Compound; System; Functional; Shortest nonbonded distance from adsorbate C to surface Se [Å]; Largest change in C-H bond length on adsorption [Å]
CH4 adsorbed on a free monolayer of MoSe2; coverage 0.66 per nm², intact; r2SCAN+rVV10; 3.87; 0.002